Calculated properties

Formula, Symmetry, Case, Functional, Calculated bandgap [eV], experiment
GaIn, Pm-3m, -, PBEsol, 0.0, -
InCsSeTe, Fmmm, -, HSE06@PBE, 2.2, -
ZnSnSeTe, P4/mmm, -, r2SCAN, 0.0, -
BiSbTe3, -, "freestanding sheet, under an in-plane biaxial strain of +1.5%", HSE06@PBE, 1.1, -
TiCa2SiO6, P4/mmm, "P4/mmm ordering, 33% unlike pairs", r²SCANh, 2.9, -
tetragonal CaCl2, -, -, B3LYP, 7.2, "CaCl2 (Pnnm): band gap = 10.5 eV (single crystal, XPS and quantum yield)"
Mo2S2SeTe, P3m1, -, GW (G0W0@PBE), 0.8, -
Co3Ru3Ta2, Pmmm, -, LAK, 0.0, -